Compound; Symmetry; Method; Result; experiment
As2Co2La; I4/mmm; DFT-r2SCAN; "crystallographic density Dx 7.82 g/cm^3; decomposition energy (negative if stable) 59 meV atom⁻¹; E_coh 4.58 eV per atom; density of states at the Fermi level 0.52 per eV per atom"; -
Ag2AsKO4; I-42m; DFT-r2SCAN; "crystallographic density Dx 5.35 g/cm^3; decomposition energy (negative if stable) -17 meV atom⁻¹; E_coh 3.75 eV per atom"; -
Ag2BeO4Si; I-4; DFT-r2SCAN; "crystallographic density Dx 5.92 g/cm^3; decomposition energy (negative if stable) 9 meV atom⁻¹; E_coh 5.13 eV per atom"; -
CoCsO2; I-42d; r2SCAN+rVV10; "crystallographic density Dx 5.39 g/cm^3; E_coh 4.33 eV per atom"; -
BaInMg; Pnma; DFT-PBE; "crystallographic density Dx 4.52 g/cm^3; decomposition energy (negative if stable) -18 meV atom⁻¹; E_coh 2.23 eV per atom; density of states at the Fermi level 1.11 per eV per atom"; -
SmPd2P2; I4/mmm; DFT-r2SCAN; "crystallographic density Dx 8.39 g/cm^3; decomposition energy (negative if stable) 28 meV atom⁻¹; density of states at the Fermi level 0.25 per eV per atom"; -
LiReO4; F-43m; r2SCAN+U; "crystallographic density Dx 2.84 g/cm^3; decomposition energy (negative if stable) 21 meV atom⁻¹"; LiReO4 (P-1): density = 4.81 g/cm³
C2TiW; R-3m; r2SCAN+rVV10; "crystallographic density Dx 10.47 g/cm^3; decomposition energy (negative if stable) 93 meV atom⁻¹; E_coh 7.71 eV per atom; density of states at the Fermi level 0.28 per eV per atom"; -